First-principles data

r2SCAN+rVV10 predicts that a surface Ge atom (bonded to 3 Ge, and to N of the adsorbate; 0.5 Å below the adsorbate-free surface's top heavy atom) beside the adsorbed product of the step NH3 → NH2* + H* (NH3 dissociates at a bond to H) on adsorbate-free Ge(100) with buckled Ge-Ge dimers in a p(2×2) arrangement (0.78 nm⁻² coverage) (remark: the product may have lower forms) has a minimum Ge–Ge bond length of 2.45 Å, a longest Ge–Ge bond of 2.54 Å and a Ge–N bond length to the adsorbate of 1.85 Å.